First-principles data

## WCaSrO5 (P1)
PBEsol results
bulk modulus B: 69 GPa

## CuY5Te4 (I4/m)
PET-OMat-S (machine-learned potential) results
bulk modulus B: 54 GPa

## Co2RhFe (I-4m2)
PET-OMat-S (machine-learned potential) results
bulk modulus B: 138 GPa

## Cd3MgSeSTe2 (Cm)
PET-OMat-S (machine-learned potential) results
bulk modulus B: 41 GPa